Compound; Symmetry; System; Theory; Remark; Result
tetragonal Sr2SiGeN4; #82; -; SevenNet-l3i5 (machine-learned potential); -; "transverse wave speed c_T in a polycrystalline solid 3.381 km/s; Debye temperature derived from elastic moduli 465.3 K"
tetragonal WRu5Al4; #123; -; DFT (r2SCAN); -; mean atomic volume 13.6 Å³ per atom
Au2Al; C2/m; -; r2SCAN+SOC; -; density of states within about 0.2 eV of the Fermi energy 0.235 states/eV per atom
tetragonal Ca4AsTe2Cl; #139; using the Ca4SbTe2Cl cell parameters; r2SCAN50; -; computed band gap 4.64 eV
monoclinic NaC2S2; #12; -; DFT (r2SCAN); without LO-TO splitting; maximum zone-center phonon frequency (no LO-TO splitting) 1478 cm^-1
cubic ordered In0.75Ga0.25; #221; using the In3Sn cell parameters; DFT (r2SCAN); -; "mean nearest-neighbor separation 3.365 Å; mean distance between the gallium site and the 12 closest atoms 3.365 Å"
cubic CrSnO4; #198; -; hybrid DFT (HSE06); -; mean atomic volume 15.5 Å³ per atom
trigonal Ti2N (dititanium nitride); #164; using the Hf2N cell parameters; DFT-PBEsol; doubtful: a control may not isolate what it is meant to, or may not be quite as described; intrinsic resistivity at 300 K 78.4 μΩ-cm